crystal; symmetry; system; expt.; theory; calculated energy band gap [eV]
ordered WS0.5Se1.5; P3m1; -; -; HSE06@PBE; 1.22
FeOsBi2I2; P2/m; (100) biaxial strain, ε = +1.5%; -; DFT (PBEsol); 0.00
tetragonal ZrO2; -; +1.2% uniaxial deformation along [001]; unstrained ZrO2 (tetragonal, P42/nmc): band gap = 5.8 eV; HSE06@PBE; 6.13
spinel CdIn2O4; Fd-3m; -; -; DFT (r2SCAN); 1.42